Calculated properties

Formula, Case, Theory, Remark, Segregation energy from the same sort of site in bulk CuAl2 (negative if bound) (most stable site) [eV]
θ-CuAl2 (101)[010] symmetric tilt grain boundary with Ag replacing Cu, segregant areal density 1.08 nm^-2, GGA-PBEsol, not checked against measurements; a lower structure of the clean boundary exists, -0.18